Computed values

| compound | system | theory | remark | net atoms-in-molecules (Bader) charge on the adsorbate [e] | adsorbate-induced work function change [eV] |
|---|---|---|---|---|---|
| SiH₂Br₂ adsorbate on the clean (111) surface of copper | undissociated, 1.14 molecules/nm² | r2SCAN+rVV10 | at best metastable, as a reacted form is lower in r2SCAN+rVV10 | -0.23 | -0.09 |